Q: What does HSE06 with spin–orbit coupling give for In0.4375Al0.5625P/Zn0.8125Mg0.1875Se on Zn0.8125Mg0.1875Se(110) (remark: this method failed a lab check: barrier for electrons)?
A: The electron barrier from the first layer into the second is -0.097 eV.

Task: estimate the a dielectric-dependent hybrid with spin–orbit coupling result for the SrZrO<sub>3</sub>/LaGa<sub>x</sub>In<sub>1−x</sub>O<sub>3</sub> (x = 0.5) interface, pseudomorphic on LaGa<sub>0.5</sub>In<sub>0.5</sub>O<sub>3</sub>(001) (remark: this method failed a lab check: barrier for electrons).
Answer: electron barrier from the first layer into the second 0.009 eV

Task: estimate the HSE06 with spin–orbit coupling result for the In<sub>0.75</sub>Ga<sub>0.25</sub>As<sub>0.8125</sub>P<sub>0.1875</sub>/InP interface, pseudomorphic on InP(001).
Answer: electron barrier from the first layer into the second 0.336 eV, hole barrier from the first layer into the second 0.419 eV, calculated first layer's gap 0.630 eV and calculated second layer's gap 1.384 eV

Task: estimate the a dielectric-dependent hybrid with spin–orbit coupling result for the β-Al<sub>x</sub>In<sub>1−x</sub>GaO<sub>3</sub> (x = 0.75)/β-AlGaO<sub>3</sub> interface, pseudomorphic on β-Al<sub>0.75</sub>In<sub>0.25</sub>GaO<sub>3</sub>(−201).
Answer: electron barrier from the first layer into the second 0.286 eV, calculated first layer's gap 5.516 eV and calculated second layer's gap 6.030 eV

Q: What does HSE06 with spin–orbit coupling give for the GaP/Al<sub>x</sub>Ga<sub>1−x</sub>P (x = 0.75) interface, pseudomorphic on GaP(110)?
A: The electron barrier from the first layer into the second is -0.452 eV, the hole barrier from the first layer into the second is 0.429 eV, the calculated first layer's gap is 2.218 eV and the calculated second layer's gap is 2.196 eV.

Task: estimate the HSE06 with spin–orbit coupling result for MgTe/Cd0.875Mg0.125Se0.1875Te0.8125 on CdSe0.0625Te0.9375(110).
Answer: electron barrier from the first layer into the second -1.110 eV, hole barrier from the first layer into the second -0.525 eV, calculated first layer's gap 2.933 eV and calculated second layer's gap 1.297 eV

Q: What does a dielectric-dependent hybrid with spin–orbit coupling give for the SrHf<sub>x</sub>Sn<sub>1−x</sub>O<sub>3</sub> (x = 0.25)/KTaO<sub>3</sub> interface, pseudomorphic on SrZrO<sub>3</sub>(001) (remark: this method failed a lab check: barrier for electrons)?
A: The electron barrier from the first layer into the second is -0.938 eV.

Task: estimate the HSE06 with spin–orbit coupling result for InAs/InAs0.625P0.1875Sb0.1875 on InAs(110).
Answer: electron barrier from the first layer into the second 0.138 eV, hole barrier from the first layer into the second -0.157 eV, calculated first layer's gap 0.300 eV and calculated second layer's gap 0.281 eV

Q: What does a dielectric-dependent hybrid with spin–orbit coupling give for the CaHfO<sub>3</sub>/Ba<sub>x</sub>Pb<sub>1−x</sub>SnO<sub>3</sub> (x = 0.5) interface, pseudomorphic on CaHfO<sub>3</sub>(001) (remark: this method failed a lab check: barrier for electrons)?
A: The electron barrier from the first layer into the second is -3.002 eV.

Task: estimate the HSE06 with spin–orbit coupling result for the In<sub>0.3125</sub>Al<sub>0.6875</sub>As<sub>0.25</sub>Sb<sub>0.75</sub>/InAs<sub>0.4375</sub>P<sub>0.25</sub>Sb<sub>0.3125</sub> interface, pseudomorphic on GaSb(001).
Answer: electron barrier from the first layer into the second -1.119 eV, hole barrier from the first layer into the second -0.009 eV and calculated first layer's gap 1.292 eV

Q: What does HSE06 with spin–orbit coupling give for the Al<sub>0.125</sub>Ga<sub>0.875</sub>As<sub>0.625</sub>P<sub>0.375</sub>/GaP interface, pseudomorphic on GaP(001)?
A: The electron barrier from the first layer into the second is 0.069 eV, the hole barrier from the first layer into the second is 0.411 eV, the calculated first layer's gap is 1.738 eV and the calculated second layer's gap is 2.218 eV.

Q: What does HSE06 with spin–orbit coupling give for GaAs0.3125Sb0.6875/GaAs0.5Sb0.5 on InP(001)?
A: The electron barrier from the first layer into the second is -0.112 eV, the hole barrier from the first layer into the second is 0.201 eV, the calculated first layer's gap is 0.652 eV and the calculated second layer's gap is 0.741 eV.

Q: What does HSE06 with spin–orbit coupling give for the InAs<sub>1−x</sub>P<sub>x</sub> (x = 0.875)/In<sub>x</sub>Al<sub>1−x</sub>As (x = 0.8125) interface, pseudomorphic on InP(001)?
A: The electron barrier from the first layer into the second is -0.142 eV, the hole barrier from the first layer into the second is -0.341 eV, the calculated first layer's gap is 1.234 eV and the calculated second layer's gap is 0.751 eV.

Task: estimate the HSE06 with spin–orbit coupling result for the In<sub>x</sub>Ga<sub>1−x</sub>P (x = 0.875)/In<sub>x</sub>Ga<sub>1−x</sub>P (x = 0.625) interface, pseudomorphic on InP(001).
Answer: electron barrier from the first layer into the second 0.096 eV, hole barrier from the first layer into the second -0.107 eV, calculated first layer's gap 1.345 eV and calculated second layer's gap 1.334 eV

Task: estimate the HSE06 with spin–orbit coupling result for the Si<sub>1−x</sub>Sn<sub>x</sub> (x = 0.03125)/Si<sub>1−x</sub>Ge<sub>x</sub> (x = 0.53125) interface, pseudomorphic on Si<sub>0.5</sub>Ge<sub>0.5</sub>(001).
Answer: electron barrier from the first layer into the second 0.397 eV, hole barrier from the first layer into the second -0.256 eV, calculated first layer's gap 0.824 eV and calculated second layer's gap 0.965 eV

Task: estimate the HSE06 with spin–orbit coupling result for Hg0.0625Mg0.9375S/Zn0.4375Cd0.5625S0.375Se0.625 on ZnSe(001).
Answer: electron barrier from the first layer into the second -0.767 eV, hole barrier from the first layer into the second -1.163 eV, calculated first layer's gap 3.808 eV and calculated second layer's gap 1.878 eV